Computed values

Calculations on HfTa2N3 (P-3m1) with PET-OMat-S (machine-learned potential) yield a lowest ω_opt(Γ) (< 0 if imaginary) of 89.91 1/cm. Calculations on ThIr2Si2 (P4/nmm) (ε_biax = -1.5% in the (001) plane) with SevenNet-0 (machine-learned potential) yield a lowest ω_opt(Γ) (< 0 if imaginary) of 47.31 1/cm. With PET-OMat-S (machine-learned potential), we obtain for Li2VNbO6 (Fm-3m) a lowest ω_opt(Γ) (< 0 if imaginary) of -274.5 1/cm. With DFT-PBEsol, we obtain for ordered Zr0.5Ti0.5N (P4/mmm) (under an applied pressure of 1.5 GPa) a lowest ω_opt(Γ) (< 0 if imaginary) of 226.8 1/cm. Calculations on a 2D sheet of InS (cell parameters taken from InSe) with DFT-PBEsol yield a lowest ω_opt(Γ) (< 0 if imaginary) of 42.11 1/cm. Calculations on CoSe (P6_3/mmc) (under an applied pressure of 4 GPa) with PET-OMat-S (machine-learned potential) yield a lowest ω_opt(Γ) (< 0 if imaginary) of 99.04 1/cm. With PET-MAD-S 1.6 (machine-learned potential), we obtain for TiSn3O8 (Immm) (uniaxially strained by -4.5% along [100]) a lowest ω_opt(Γ) (< 0 if imaginary) of 81.81 1/cm. With PBE+D3(BJ), we obtain for ZnCl2 (R-3m) a lowest ω_opt(Γ) (< 0 if imaginary) of 119.6 1/cm and a mean high-frequency relative permittivity of 3.562. With optB88-vdW, we obtain for 2H graphite (C) a lowest ω_opt(Γ) (< 0 if imaginary) of 48.18 1/cm. Calculations on NiO (P42/mmc) (+2% uniaxial strain along [100]) with SevenNet-l3i5 (machine-learned potential) yield a lowest ω_opt(Γ) (< 0 if imaginary) of 114.1 1/cm. With DFT-r2SCAN, we obtain for In4As3P (P-43m) (+2.4% biaxial strain in the (001) plane) (remark: doubtful: differences from other cells or methods may come from unequal k-meshes, smearings or other settings) a lowest ω_opt(Γ) (< 0 if imaginary) of 56.36 1/cm. Calculations on ordered Hg0.5Cd0.5S0.5Te0.5 (P3m1) with Stillinger-Weber (force field) yield a lowest ω_opt(Γ) (< 0 if imaginary) of 55.76 1/cm. Calculations on TaSi5C6 (P3m1) with GFN1-xTB (tight binding) yield a lowest ω_opt(Γ) (< 0 if imaginary) of 49.03 1/cm. With rigid-ion Morse (force field), we obtain for MgSiO3 (C2/m) (under uniaxial strain of +2.25% in the [010] direction, other dimensions fixed) a lowest ω_opt(Γ) (< 0 if imaginary) of 152.3 1/cm. Calculations on ordered Sn0.5Ge0.5O2 (P2_1/c) (ε_biax = -0.8% in the (001) plane) with PET-MAD-S 1.6 (machine-learned potential) yield a lowest ω_opt(Γ) (< 0 if imaginary) of 64.49 1/cm. Calculations on Zr3NiSi4 (Pm) with SevenNet-0 (machine-learned potential) yield a lowest ω_opt(Γ) (< 0 if imaginary) of 88.85 1/cm. Calculations on HfSiC2 (P6_3mc) (cell parameters taken from TiSiC2) with PET-OMat-S (machine-learned potential) yield a lowest ω_opt(Γ) (< 0 if imaginary) of -30.29 1/cm. Calculations on cubic perovskite BaMoO3 (Pm-3m) (at 15 GPa) with PET-MAD-S 1.6 (machine-learned potential) yield a lowest ω_opt(Γ) (< 0 if imaginary) of 170.1 1/cm. With SevenNet-l3i5 (machine-learned potential), we obtain for Sc2TiAlO6 (P4/mmm) a lowest ω_opt(Γ) (< 0 if imaginary) of -343.5 1/cm. With rSCAN, we obtain for antifluorite Li2Te (uniaxially strained by +1.5% along [001]) a lowest ω_opt(Γ) (< 0 if imaginary) of 243.6 1/cm. Calculations on Co3Fe (P-3m1) with EAM (force field) yield a lowest ω_opt(Γ) (< 0 if imaginary) of 84.49 1/cm. Calculations on Mg2Cd2HgTe5 (P3m1) with PET-OMat-S (machine-learned potential) yield a lowest ω_opt(Γ) (< 0 if imaginary) of 11.49 1/cm. Calculations on Pb2HfTiO6 (P4mm) with SevenNet-l3i5 (machine-learned potential) yield a lowest ω_opt(Γ) (< 0 if imaginary) of 39.62 1/cm. Calculations on Ti4MoN3 (P6_3/mmc) with GFN1-xTB (tight binding) yield a lowest ω_opt(Γ) (< 0 if imaginary) of 40.49 1/cm. With EAM (force field), we obtain for Al2Cu (P-3m1) (ε_biax = +2% in the (0001) plane) a lowest ω_opt(Γ) (< 0 if imaginary) of 144.2 1/cm. With DFT (LDA), we obtain for Hf2ZrSe6 (P-31m) (under an applied pressure of 6 GPa) a lowest ω_opt(Γ) (< 0 if imaginary) of 77.02 1/cm. Calculations on cubic Laves phase HfW2 with MACE-MPA-0 (machine-learned potential) yield a lowest ω_opt(Γ) (< 0 if imaginary) of 104.6 1/cm. Calculations on ordered In0.75Ga0.25Te0.5Se0.5 (P3m1) with PBE+D3(BJ) yield a lowest ω_opt(Γ) (< 0 if imaginary) of 18.63 1/cm. With DFT-PBE, we obtain for Si2GeO6 (C2) (-1.6% biaxial strain in the (010) plane) a lowest ω_opt(Γ) (< 0 if imaginary) of 116.9 1/cm. Calculations on ordered Cd0.5Zn0.5S (P-4m2) with DFT-PBE yield a lowest ω_opt(Γ) (< 0 if imaginary) of 69.88 1/cm, a mean high-frequency relative permittivity of 6.115 and a zero-frequency electronic refractive index (directional average) of 2.473. With DFT-PBEsol, we obtain for chalcopyrite NaPN2 (-2.4% biaxial strain in (001), no Poisson relaxation) a lowest ω_opt(Γ) (< 0 if imaginary) of 170.1 1/cm, a mean high-frequency relative permittivity of 4.006, a zero-frequency electronic refractive index (directional average) of 2.002 and a refractive index difference ne − no of 0.005. With GFN1-xTB (tight binding), we obtain for a sheet of NbWS4 (+1.5% biaxial strain in its plane) a lowest ω_opt(Γ) (< 0 if imaginary) of 103.2 1/cm.